Computed values

* InCu7O4 (C2/m), +2.25% biaxial strain in the (001) plane: GGA-PBE volume 15.0 Å³/atom
* Cd3Pr (R-3m): r²SCAN net moment 0.00 μB/atom